Calculated properties

1. amorphous SiO2 film on amorphous InGaZnO4, Zn atom (bonded to 1 N at 1.91 Å and 3 O at 1.92 to 2.08 Å; bonded to the added N; 0.5 Å into the amorphous InGaZnO4 from the interface) at an O vacancy with added N (charge +1; 0.3 Å into the amorphous InGaZnO4 from the interface) in a stack: HSE06 ΔSCF (remark: atoms' shifts narrowly missed their lab check; one small model of the interface; includes a wider rearrangement of the stack) Zn 2p binding energy shift with respect to the same atom without the defect 0.39 eV
2. GaN, Zn incorporated on the Ga sublattice next to In incorporated on the Ga sublattice, charge -1, atom: Zn with 4 N at 2.00 to 2.02 Å, part of the defect: r2SCAN ΔSCF (remark: such values missed their lab check, which had only other elements) Zn 2p core-level binding energy shift relative to substitutional Zn on the Ga site in charge state -1 -0.01 eV, initial-state contribution to the Zn 2p core-level shift relative to substitutional Zn on the Ga site in charge state -1 0.02 eV, final-state contribution to the Zn 2p core-level shift relative to Zn on the Ga site in charge state -1 -0.03 eV
3. amorphous Ga-Zn oxide (Ga:Zn = 1:2), nearest metal to an H on metal at an O vacancy holding two H (charge 0): LAK ΔSCF on r2SCAN geometries (remark: not checked against measurements; a learned potential made the glass; some sites include a lasting rearrangement of the glass) highest Zn 2p core-level shift among 7 Zn sites, relative to the mean Zn 2p binding energy of the defect-free film 0.67 eV, 1-sigma scatter of the Zn 2p core-electron binding energy shift (ΔCEBE) across 7 sites where the atom concerned is zinc 0.42 eV
4. amorphous indium zinc oxide with an atomic In:Zn ratio of 1:5, Zn atom (neighbours O at 1.87, 1.93 and 2.15 Å; H at 1.76 Å; nearest metal Zn at 2.58 Å; 1.76 Å from the defect) at an O vacancy holding one H (charge -1; as H on metal; the missing O was bonded to 4 Zn; nearest metals Zn at 1.9 Å, Zn at 1.9 Å, Zn at 2.0 Å, Zn at 2.5 Å and In at 3.0 Å): HSE06 ΔSCF on r2SCAN geometries (remark: not checked against measurements; a learned potential made the glass; it may ionize in a larger cell; metals trap two of the electrons, and in HSE06 such forms are almost never as stable as charge +1; without the cell's charged background, about 0.2 eV higher per unit of positive charge) E_B(Zn 2p) − ⟨E_B(Zn 2p, defect-free film)⟩ 0.53 eV
5. non-crystalline In–Ga–Zn oxide with [In]:[Ga]:[Zn] = 2:3:1, Zn atom (neighbours O at 1.88, 1.90, 1.94 and 2.31 Å; nearest metal In at 3.09 Å), defect-free, melt-quenched sample 5: LAK ΔSCF on r2SCAN geometries (remark: not checked against measurements; a learned potential made the glass) E_B(Zn 2p) − ⟨E_B(Zn 2p, defect-free film)⟩ 0.33 eV
6. amorphous gallium zinc oxide with an atomic Ga:Zn ratio of 1:1, Zn atom (with a share of the trapped electrons; neighbours O at 1.87, 2.13 and 2.18 Å; nearest metal Ga at 2.48 Å; 1.41 Å from the defect) at an O vacancy (charge 0; the missing O was bonded to 1 Ga and 2 Zn; nearest metals Zn at 1.4 Å, Ga at 1.7 Å, Zn at 1.9 Å, Ga at 3.1 Å and Ga at 3.4 Å): HSE06 ΔSCF on r2SCAN geometries (remark: not checked against measurements; a learned potential made the glass) E_B(Zn 2p) − ⟨E_B(Zn 2p, defect-free film)⟩ 0.25 eV
7. amorphous gallium zinc oxide with an atomic Ga:Zn ratio of 1:5, Zn atom (neighbours O at 1.87, 1.93 and 1.96 Å; nearest metal Zn at 2.72 Å; 2.69 Å from the defect) at an O vacancy (charge +2; the missing O was bonded to 4 Zn; nearest metals Zn at 2.1 Å, Zn at 2.6 Å, Zn at 2.7 Å, Zn at 2.8 Å and Zn at 3.4 Å): HSE06 ΔSCF on r2SCAN geometries (remark: not checked against measurements; a learned potential made the glass; without the cell's charged background, about 0.2 eV higher per unit of positive charge) E_B(Zn 2p) − ⟨E_B(Zn 2p, defect-free film)⟩ 0.94 eV
8. non-crystalline In–Ga–Zn oxide with [In]:[Ga]:[Zn] = 1:2:1, Zn atom (neighbours O at 1.88, 1.90, 1.94 and 2.20 Å; nearest metal Ga at 2.83 Å; 3.06 Å from the defect) at interstitial H (charge +1; as a hydroxyl; nearest metals Ga at 2.4 Å, Ga at 2.8 Å, Ga at 2.8 Å, Zn at 2.8 Å and Ga at 2.9 Å): r2SCAN ΔSCF (remark: not checked against measurements; a learned potential made the glass; includes a lasting rearrangement of the glass; without the cell's charged background, about 0.2 eV higher per unit of positive charge) E_B(Zn 2p) − ⟨E_B(Zn 2p, defect-free film)⟩ -0.37 eV
9. amorphous In-Ga-Zn oxide (In:Ga:Zn = 5:1:6), Zn atom (neighbours O at 1.97, 1.98 and 1.98 Å; H at 1.59 Å; nearest metal Zn at 2.84 Å; 1.59 Å from the defect) at an O vacancy with one H 2.5 Å away (charge -1; as H on metal; the missing O was bonded to 2 In and 2 Zn; the metals nearest to the vacant site are In at 1.6 Å, In at 1.9 Å, In at 2.5 Å, Zn at 2.5 Å and Zn at 2.8 Å): LAK ΔSCF on r2SCAN geometries (remark: not checked against measurements; a learned potential made the glass; it may ionize in a larger cell; metals trap two of the electrons, and in HSE06 such forms are almost never as stable as charge +1; includes a lasting rearrangement of the glass; without the cell's charged background, about 0.2 eV higher per unit of positive charge) E_B(Zn 2p) − ⟨E_B(Zn 2p, defect-free film)⟩ -0.11 eV
10. amorphous Al2O3 film on amorphous InGa3Zn2O8, Zn atom (bonded to 4 O at 1.88 to 2.22 Å; 2.3 Å from the defect's centre; 1.5 Å into the amorphous InGa3Zn2O8 from the interface) at interstitial H (charge +1; 0.9 Å into the amorphous InGa3Zn2O8 from the interface) in a stack: HSE06 ΔSCF (remark: atoms' shifts narrowly missed their lab check; one small model of the interface) Zn 2p binding energy shift relative to the average inside the defect-free amorphous InGa3Zn2O8 1.08 eV
11. amorphous indium zinc oxide with an atomic In:Zn ratio of 1:2, Zn atom (neighbours O at 1.94, 1.99 and 2.01 Å; H at 1.68 Å; nearest metal Zn at 2.94 Å; 1.68 Å from the defect) at an O vacancy holding two H (charge +2; as one H on metal and a hydroxyl; the missing O was bonded to 2 In and 2 Zn; nearest metals Zn at 1.9 Å, In at 2.4 Å, Zn at 2.7 Å, In at 2.7 Å and Zn at 3.1 Å): LAK ΔSCF on r2SCAN geometries (remark: not checked against measurements; a learned potential made the glass; without the cell's charged background, about 0.2 eV higher per unit of positive charge) E_B(Zn 2p) − ⟨E_B(Zn 2p, defect-free film)⟩ 0.41 eV
12. non-crystalline In–Ga–Zn oxide with [In]:[Ga]:[Zn] = 3:1:1, Zn atom (neighbours O at 2.11, 2.14, 2.15, 2.23 and 2.26 Å; H at 1.80 Å; nearest metal Zn at 3.10 Å; 1.8 Å from the defect) at an O vacancy holding one H (charge -1; as H on metal; the missing O was bonded to 2 In, 1 Ga and 1 Zn; nearest metals Zn at 2.0 Å, Ga at 2.1 Å, In at 2.3 Å, In at 2.5 Å and In at 3.2 Å): HSE06 ΔSCF on r2SCAN geometries (remark: not checked against measurements; a learned potential made the glass; it may ionize in a larger cell; metals trap two of the electrons, and in HSE06 such forms are almost never as stable as charge +1; without the cell's charged background, about 0.2 eV higher per unit of positive charge) E_B(Zn 2p) − ⟨E_B(Zn 2p, defect-free film)⟩ -0.05 eV
13. amorphous indium zinc oxide with an atomic In:Zn ratio of 2:1, Zn atom (neighbours O at 1.96, 2.00, 2.06 and 2.14 Å; H at 1.67 Å; nearest metal In at 3.00 Å; 1.67 Å from the defect) at interstitial H (charge -1; as H on metal; nearest metals Zn at 1.7 Å, In at 1.9 Å, In at 2.7 Å, In at 3.1 Å and In at 3.2 Å): HSE06 ΔSCF on r2SCAN geometries (remark: not checked against measurements; a learned potential made the glass; usually not the lowest form at this charge; without the cell's charged background, about 0.2 eV higher per unit of positive charge) E_B(Zn 2p) − ⟨E_B(Zn 2p, defect-free film)⟩ -0.46 eV
14. GaAs, Zn incorporated on the Ga sublattice next to a Ga-on-As antisite, charge -1, atom: Zn with 3 As at 2.39 Å and 1 Ga at 3.07 Å, part of the defect: r2SCAN ΔSCF (remark: such values missed their lab check, which had only other elements; one k-point can split like atoms by about 0.3 eV) Zn 2p core-level binding energy shift relative to substitutional Zn on the Ga site in charge state -1 0.60 eV, initial-state contribution to the Zn 2p core-level shift relative to substitutional Zn on the Ga site in charge state -1 0.60 eV, final-state contribution to the Zn 2p core-level shift relative to Zn on the Ga site in charge state -1 0.00 eV
15. non-crystalline In–Ga–Zn oxide with [In]:[Ga]:[Zn] = 1:1:4, Zn atom (neighbours O at 1.96, 2.04, 2.04 and 2.50 Å; H at 1.68 Å; nearest metal Zn at 2.94 Å; 1.68 Å from the defect) at an O vacancy holding two H (charge 0; as two H on metals; the missing O was bonded to 2 In and 2 Zn; nearest metals In at 2.0 Å, Zn at 2.1 Å, Zn at 2.2 Å, In at 2.9 Å and Ga at 3.1 Å): r2SCAN ΔSCF (remark: not checked against measurements; a learned potential made the glass) E_B(Zn 2p) − ⟨E_B(Zn 2p, defect-free film)⟩ 0.32 eV
16. non-crystalline In–Ga–Zn oxide with [In]:[Ga]:[Zn] = 2:1:3, Zn atom (with a share of the trapped electrons; neighbours O at 2.00, 2.02 and 2.09 Å; nearest metal In at 2.70 Å; 4.98 Å from the defect) at interstitial H (charge -1; as a hydroxyl; nearest metals Zn at 2.5 Å, Zn at 2.5 Å, In at 2.7 Å, Ga at 2.7 Å and Zn at 3.2 Å): HSE06 ΔSCF on r2SCAN geometries (remark: not checked against measurements; a learned potential made the glass; it may ionize in a larger cell; metals trap two of the electrons, and in HSE06 such forms are almost never as stable as charge +1; without the cell's charged background, about 0.2 eV higher per unit of positive charge) E_B(Zn 2p) − ⟨E_B(Zn 2p, defect-free film)⟩ -0.44 eV